At the PET-MAD-S 1.6 (machine-learned potential) level, orthorhombic iron tetraboride (-2.4% isotropic strain within the (100) plane) shows a strain-induced change in total energy of 16.00 meV/atom and an average in-plane stress (tensile positive) of -15.65 GPa.

According to HSE06@PBE, defect chalcopyrite zinc indium selenide has a theoretical bandgap energy of 1.80 eV. As measured, it has a band gap of 1.82 eV (defect chalcopyrite, 298 K).

At the SevenNet-l3i5 (machine-learned potential) level, CoCr₂Pb (Fm-3m) shows a wavenumber of the lowest-lying optical phonon at the Brillouin zone centre (negative if imaginary) of 34.05 1/cm.

At the HSE06@PBE level, LuO₇Si₂Y (C2) ((001)-plane biaxial strain: +1.6%, cell clamped out of plane) shows a theoretical E_g^dir of 6.328 eV.

At the r2SCAN level, MgSnGe2N4 (Cm) shows an electron effective mass m* of 0.61 m_0.

According to PBE+D4, Cd₆S₃Se₂Te (Cm) (-0.5% [001] uniaxial strain) has a theoretical bandgap energy of 0.53 eV.

According to PBEsol, NbO₄V (P-4m2) (lattice parameters set to AlNbO₄ values) has an avg. NN distance r_NN of 1.947 angstrom and a mean V-site bond distance (CN = 4) of 1.956 angstrom.

According to PBE, CoCu₂Pt (Cmmm) has a volume of 12.9 Å³/atom.